DFT results

When Y(Mg) in magnesium monoxide (MgO) (charge state +1, free-carrier scattering neglected) is calculated with PBEsol (partly with r2SCAN force constants) + T-matrix and Boltzmann transport (remark: the same calculation in r2SCAN missed its lab check on dopants that give free carriers; the defect's scattering is probably a little low), the critical defect concentration for a 10% drop in κL at 300 K is 2.3e+19 per cm³ and the critical defect concentration for a 50% drop in κL at 300 K is 4e+20 per cm³.
When Fe(Ga) in gallium mononitride (GaN) (isotropic average, +1 charge state, 4 unpaired spins, electron-phonon scattering not included) is calculated with r2SCAN + T-matrix and Boltzmann transport (remark: this method missed its lab check on dopants that give free carriers; the defect's scattering is probably a little low; leaves out scattering by the defect's spin or reorientation; sensitive to a small gap between the defect's levels), the critical defect concentration for a 10% drop in κL at 300 K is 1.1e+19 per cm³ and the critical defect concentration for a 50% drop in κL at 300 K is 1.3e+20 per cm³.
We ran HSE06 (partly with r2SCAN force constants) + T-matrix and Boltzmann transport on F(O) in monoclinic hafnium(IV) oxide (P2_1/c) (three-coordinate oxygen site, charge state -1, without electron-phonon scattering, orientationally averaged) (remark: the same calculation in r2SCAN missed its lab check on dopants that give free carriers; the defect's scattering is probably a little low; the change in the bonds probably reaches beyond the atoms calculated; the host's anharmonic force constants fit less well than usual) and found that its critical defect concentration for a 10% drop in κL at 300 K is 8.3e+19 per cm³.
We ran r2SCAN + T-matrix and Boltzmann transport on Rh(Si) in 4H-carborundum (4H polytype, Si(h) site, q = +1, no phonon-carrier scattering, directionally averaged) (remark: this method missed its lab check on dopants that give free carriers; the defect's scattering is probably a little low) and found that its critical defect concentration for a 10% drop in κL at 300 K is 1.5e+18 per cm³ and its critical defect concentration for a 50% drop in κL at 300 K is 5.3e+19 per cm³.
When F(N) in c-boron nitride (neutral charge state) is calculated with r2SCAN + T-matrix and Boltzmann transport (remark: this method missed its lab check; rough, as a distortion around the defect is nearly unstable), the critical defect concentration for a 10% drop in κL at 300 K is 4e+18 per cm³ and the critical defect concentration for a 50% drop in κL at 300 K is 6e+19 per cm³.
When Be(Al) in aluminium antimonide (AlSb) (charge state -1, free-carrier scattering neglected) is calculated with PBEsol (partly with r2SCAN force constants) + T-matrix and Boltzmann transport (remark: the same calculation in r2SCAN missed its lab check on dopants that give free carriers; the defect's scattering is probably a little low), the critical defect concentration for a 10% drop in κL at 300 K is 5.3e+19 per cm³ and the critical defect concentration for a 50% drop in κL at 300 K is 1e+21 per cm³.
We ran PBEsol (partly with r2SCAN force constants) + T-matrix and Boltzmann transport on Ni(i) in aluminium nitride (AlN) (neutral charge state, isotropic average) (remark: the same calculation in r2SCAN missed its lab check) and found that its critical defect concentration for a 10% drop in κL at 300 K is 4.4e+18 per cm³ and its critical defect concentration for a 50% drop in κL at 300 K is 7.2e+19 per cm³.
We ran HSE06 (partly with r2SCAN force constants) + T-matrix and Boltzmann transport on Cu(Al) in alpha-aluminum(III) oxide (R-3c) (neutral defect with 2 unpaired electrons, directionally averaged) (remark: the same calculation in r2SCAN missed its lab check; leaves out scattering by the defect's spin or reorientation) and found that its critical defect concentration for a 10% drop in κL at 300 K is 9.1e+19 per cm³.
We ran PBEsol (partly with r2SCAN force constants) + T-matrix and Boltzmann transport on N on O's site in beta-Ga2O3 (C2/m) (threefold (two tetrahedral Ga neighbors) O site, charge -1, no free-carrier scattering, averaged over directions) (remark: the same calculation in r2SCAN missed its lab check on dopants that give free carriers; the defect's scattering is probably a little low) and found that its critical defect concentration for a 10% drop in κL at 300 K is 3.6e+20 per cm³.
When Be(In) in indium monoarsenide (InAs) (charge state -1, free-carrier scattering neglected) is calculated with r2SCAN + T-matrix and Boltzmann transport (remark: this method missed its lab check on dopants that give free carriers; the defect's scattering is probably a little low; the host's gap nearly or wholly closes in this functional), the critical defect concentration for a 10% drop in κL at 300 K is 2e+19 per cm³ and the critical defect concentration for a 50% drop in κL at 300 K is 2.9e+20 per cm³.
We ran HSE06 (partly with r2SCAN force constants) + T-matrix and Boltzmann transport on O(Ge) in germanium (Ge) (-2 charge state, O relaxes to an interstitial-like position next to the vacated site, phonon scattering by free carriers not included) (remark: the same calculation in r2SCAN missed its lab check on dopants that give free carriers; rough, as its electronic state depends on the k-points; rough, as an atom is too loosely held to be harmonic; rough, as it relaxed to another structure than r2SCAN's; that move may be an artifact of one k-point) and found that its critical defect concentration for a 10% drop in κL at 300 K is 2.9e+18 per cm³ and its critical defect concentration for a 50% drop in κL at 300 K is 5e+19 per cm³.
We ran r2SCAN + T-matrix and Boltzmann transport on Ge on Be's site in wurtzite BeO (P63mc) (charge +2, no free-carrier scattering, averaged over directions) (remark: this method missed its lab check on dopants that give free carriers; the defect's scattering is probably a little low) and found that its critical defect concentration for a 10% drop in κL at 300 K is 5.7e+18 per cm³ and its critical defect concentration for a 50% drop in κL at 300 K is 6.7e+19 per cm³.
When Nb on Sn's site in rutile SnO2 (P42/mnm) (charge +1, no free-carrier scattering, averaged over directions) is calculated with r2SCAN + T-matrix and Boltzmann transport (remark: this method missed its lab check on dopants that give free carriers; the defect's scattering is probably a little low; the change in the bonds probably reaches beyond the atoms calculated), the critical defect concentration for a 10% drop in κL at 300 K is 7.1e+19 per cm³.
We ran PBEsol (partly with r2SCAN force constants) + T-matrix and Boltzmann transport on Zn(In) in indium mononitride (InN) (direction-averaged, defect charge -1, carrier-phonon scattering not included) (remark: the same calculation in r2SCAN missed its lab check on dopants that give free carriers; the defect's scattering is probably a little low; the host's gap nearly or wholly closes in this functional) and found that its critical defect concentration for a 10% drop in κL at 300 K is 2.7e+19 per cm³ and its critical defect concentration for a 50% drop in κL at 300 K is 4.1e+20 per cm³.
When Cr(Si) in elemental silicon (Si) (charge state 0, 2 unpaired spins) is calculated with HSE06 (partly with r2SCAN force constants) + T-matrix and Boltzmann transport (remark: the same calculation in r2SCAN missed its lab check; leaves out scattering by the defect's spin or reorientation; from a small supercell, whose images affect the defect strongly), the critical defect concentration for a 10% drop in κL at 300 K is 4.3e+18 per cm³ and the critical defect concentration for a 50% drop in κL at 300 K is 8.8e+19 per cm³.
We ran PBEsol (partly with r2SCAN force constants) + T-matrix and Boltzmann transport on Zn(In) in bixbyite diindium trioxide (indium site of C2 point symmetry, charge q = -1, scattering from mobile carriers omitted) (remark: the same calculation in r2SCAN missed its lab check on dopants that give free carriers; the defect's scattering is probably a little low) and found that its critical defect concentration for a 10% drop in κL at 300 K is 3e+20 per cm³.
When interstitial Co in C (Fd-3m) (charge -1, no free-carrier scattering) is calculated with HSE06 (partly with r2SCAN force constants) + T-matrix and Boltzmann transport (remark: the same calculation in r2SCAN missed its lab check on dopants that give free carriers; from a small supercell, whose images affect the defect strongly), the critical defect concentration for a 10% drop in κL at 300 K is 8.9e+17 per cm³ and the critical defect concentration for a 50% drop in κL at 300 K is 1.2e+19 per cm³.
When Cu(Al) in zinc-blende aluminum monophosphide (charge state -2, free-carrier scattering neglected) is calculated with HSE06 (partly with r2SCAN force constants) + T-matrix and Boltzmann transport (remark: the same calculation in r2SCAN missed its lab check on dopants that give free carriers; the defect's scattering is probably a little low), the critical defect concentration for a 10% drop in κL at 300 K is 5e+18 per cm³ and the critical defect concentration for a 50% drop in κL at 300 K is 8.3e+19 per cm³.
When the Si vacancy in beta-trisilicon tetranitride (P6_3/m) (direction-averaged, defect charge -4, carrier-phonon scattering not included) is calculated with r2SCAN + T-matrix and Boltzmann transport (remark: this method missed its lab check on dopants that give free carriers; the defect's scattering is probably a little low; this method makes the pure crystal's conductivity far too high; a defect's relative effect may be much too large; a lower structure may have been missed; this charge state may not be the stable one), the critical defect concentration for a 10% drop in κL at 300 K is 4e+18 per cm³ and the critical defect concentration for a 50% drop in κL at 300 K is 5.8e+19 per cm³.
We ran PBEsol (partly with r2SCAN force constants) + T-matrix and Boltzmann transport on H(i) in aluminium arsenide (AlAs) (charge state +1, free-carrier scattering neglected) (remark: the same calculation in r2SCAN missed its lab check on dopants that give free carriers; the defect's scattering is probably a little low; rough, as an atom is too loosely held to be harmonic) and found that its critical defect concentration for a 10% drop in κL at 300 K is 1.2e+18 per cm³ and its critical defect concentration for a 50% drop in κL at 300 K is 3.1e+19 per cm³.
When C(Zn) in zinc monoxide (ZnO) (off-site C, q = +2, direction-averaged, carrier scattering not included) is calculated with r2SCAN + T-matrix and Boltzmann transport (remark: this method missed its lab check on dopants that give free carriers; the defect's scattering is probably a little low; rough, as an atom is too loosely held to be harmonic), the critical defect concentration for a 10% drop in κL at 300 K is 2e+18 per cm³ and the critical defect concentration for a 50% drop in κL at 300 K is 3.7e+19 per cm³.
When Fe(i) in gallium monoarsenide (GaAs) (charge state 0, 2 unpaired spins) is calculated with r2SCAN + T-matrix and Boltzmann transport (remark: this method missed its lab check; leaves out scattering by the defect's spin or reorientation), the critical defect concentration for a 10% drop in κL at 300 K is 1.5e+19 per cm³ and the critical defect concentration for a 50% drop in κL at 300 K is 2.3e+20 per cm³.
We ran PBEsol (partly with r2SCAN force constants) + T-matrix and Boltzmann transport on Zn(i) in gallium monophosphide (GaP) (charge state +2, free-carrier scattering neglected) (remark: the same calculation in r2SCAN missed its lab check on dopants that give free carriers; the defect's scattering is probably a little low) and found that its critical defect concentration for a 10% drop in κL at 300 K is 2.3e+18 per cm³ and its critical defect concentration for a 50% drop in κL at 300 K is 4.5e+19 per cm³.
When Ge(Sb) in gallium(III) antimonide (GaSb) (charge state -1, free-carrier scattering neglected) is calculated with HSE06 (partly with r2SCAN force constants) + T-matrix and Boltzmann transport (remark: the same calculation in r2SCAN missed its lab check on dopants that give free carriers; the defect's scattering is probably a little low), the critical defect concentration for a 10% drop in κL at 300 K is 6.9e+19 per cm³ and the critical defect concentration for a 50% drop in κL at 300 K is 9.4e+20 per cm³.